{"formula": "Zn₂SrAs₂", "sg": "P-3m1, trigonal", "xc": "SG4", "volume per atom [A^3/atom]": 21.8}